DFT results

Sc2Pd9Te (P4/mmm), Pt substituting for Pd (site 4 of 4), 2.78% Pt; HSE06; density of states within about 0.4 eV of the Fermi energy 0.366 states/eV per atom
MgHfZn2 (Fm-3m), copper atom occupying a magnesium lattice site, 1 in 8; PBEsol; density of states within about 0.4 eV of the Fermi energy 0.316 states/eV per atom
Rh4CuZnGa2 (P4/mmm), Sn substituting for Ga (site 2 of 2), 1 in 8; PBEsol; density of states within about 0.4 eV of the Fermi energy 0.610 states/eV per atom
Li3Cu2O4 (C2/m); AM05; density of states within about 0.4 eV of the Fermi energy 0.417 states/eV per atom; largest on-site spin moment 0.000 μB
CuNiO2 (P6_3/mmc); r2SCAN; density of states within about 0.4 eV of the Fermi energy 0.420 states/eV per atom; spin polarization near the Fermi level 94.64 %; largest on-site spin moment 1.080 μB
HfTiCr4 (F-43m); HSE06; density of states within about 0.4 eV of the Fermi energy 0.430 states/eV per atom
Ba3Pt7Pd2 (C2/m), neutral interstitial barium, 36-atom cell; MVS; density of states within about 0.4 eV of the Fermi energy 0.460 states/eV per atom
HfZrTaSe6, neutral antisite tantalum on the hafnium sublattice in a sheet, 36-atom cell; HSE06; density of states within about 0.4 eV of the Fermi energy 0.265 states/eV per atom
Sc4RuRh2Sn (R-3m); rMS-RPBEl; density of states within about 0.4 eV of the Fermi energy 0.468 states/eV per atom
rock-salt TiN (Fm-3m), Na substituting for Ti, 1 in 27; HSE06; density of states within about 0.4 eV of the Fermi energy 0.279 states/eV per atom
ScCoP (Pnma); PBEsol; density of states within about 0.4 eV of the Fermi energy 0.685 states/eV per atom
Ti3Co4Zn (R-3m), Hf substituting for Ti (14-fold site), 1 in 12; r2SCAN; density of states within about 0.4 eV of the Fermi energy 0.409 states/eV per atom; spin polarization near the Fermi level 56.97 %; total magnetic moment per cell 8.054 μB; largest on-site spin moment 1.153 μB
Ba3Ga2Si2 (C2/m), Al substituting for Si, 1 in 10; PBEsol (remark: doubtful: it relaxed to a cell whose proportions differ from the given one's by over 8%); density of states within about 0.4 eV of the Fermi energy 0.554 states/eV per atom
WCoNi2 (I-4m2), neutral missing cobalt atom, 32-atom cell; HSE06; density of states within about 0.4 eV of the Fermi energy 0.422 states/eV per atom
Cd4SnS4Se (R3m), neutral antisite cadmium on the sulfur sublattice (site 1 of 4), 30-atom cell; PBEsol (remark: doubtful: it relaxed to a cell whose proportions differ from the given one's by over 8%); density of states within about 0.4 eV of the Fermi energy 0.208 states/eV per atom
SrPd6Sb4 (P-6m2), yttrium atom occupying a strontium lattice site, 1 in 6; r2SCAN; density of states within about 0.4 eV of the Fermi energy 0.415 states/eV per atom
Ge3Si2C (Cm); PBEsol; density of states within about 0.4 eV of the Fermi energy 0.111 states/eV per atom
Hf2Ti3VN6 (Pm), fluorine atom occupying a nitrogen lattice site (next to 2 Hf, 2 Ti and 2 V), 1 in 12; r2SCAN; density of states within about 0.4 eV of the Fermi energy 0.406 states/eV per atom; spin polarization near the Fermi level 3.95 %; total magnetic moment per cell 3.589 μB; largest on-site spin moment 1.817 μB
CrIn2Se4 (Imma); HSE06; density of states within about 0.4 eV of the Fermi energy 0.148 states/eV per atom; spin polarization near the Fermi level 39.98 %; largest on-site spin moment 3.640 μB
ErPtSb (F-43m); TM; density of states within about 0.4 eV of the Fermi energy 1.521 states/eV per atom; spin polarization near the Fermi level -89.22 %; largest on-site spin moment 2.801 μB
CaAu2AgZn2 (P-3m1), lithium atom occupying a zinc lattice site, 1 in 12; PBEsol; density of states within about 0.4 eV of the Fermi energy 0.364 states/eV per atom
La2RuNi3 (R-3m), Ca substituting for La, 1 in 8; r2SCAN; density of states within about 0.4 eV of the Fermi energy 0.783 states/eV per atom
MnAl5 (P6_322); PBEsol+SOC; density of states within about 0.4 eV of the Fermi energy 0.427 states/eV per atom
Ti3Rh2In3 (P-62m), niobium atom occupying a titanium lattice site, 1 in 9; vdW-DF-cx; density of states within about 0.4 eV of the Fermi energy 0.689 states/eV per atom
Ta2Mo2S7Te (P3m1), neutral missing sulfur atom (site 7 of 7), 36-atom cell; LDA; density of states within about 0.4 eV of the Fermi energy 0.372 states/eV per atom
Co2Ni2Ge3Si5 (Cm); r2SCAN; density of states within about 0.4 eV of the Fermi energy 0.221 states/eV per atom
CaAu6Si2 (P4/mmm), platinum atom occupying a gold lattice site (14-fold site), 1 in 24; PBEsol; density of states within about 0.4 eV of the Fermi energy 0.286 states/eV per atom
L12 NbIr3, cobalt atom occupying an iridium lattice site, 8.33% Co; MS-B86bl; density of states within about 0.4 eV of the Fermi energy 0.425 states/eV per atom
FePt3 (P4/mmm); PBEsol; density of states within about 0.4 eV of the Fermi energy 0.926 states/eV per atom; largest on-site spin moment 3.302 μB; vs lab value: FePt3 (phase not stated): ordered moment = 3.3 μB (for Fe)
CoAlSi (F-43m), Cu substituting for Co, 1 in 8; r2SCAN; density of states within about 0.4 eV of the Fermi energy 0.573 states/eV per atom
Zr2CrIr2CuAl2 (P-4m2), neutral Cu-on-Ir antisite (site 1 of 2), 32-atom cell; r2SCAN; density of states within about 0.4 eV of the Fermi energy 0.297 states/eV per atom; spin polarization near the Fermi level 52.11 %; total magnetic moment per cell 13.99 μB; largest on-site spin moment 3.473 μB
BaCa3Pd (Pm-3m), nickel atom occupying a palladium lattice site, 1 in 8; AM05; density of states within about 0.4 eV of the Fermi energy 0.779 states/eV per atom